Simulation summary

formula & symmetry & theory & remark & mixing energy relative to CdSiAs$_2$ and CdSiN$_2$ in the I$\bar{4}$2d structure [meV atom⁻¹] \\
\hline
CdSiAsN & I2$_1$2$_1$2$_1$, no. 24 & PET-OMat-S (machine-learned potential) & doubtful: the cell and its end members may not have kept one structure & 165.9 \\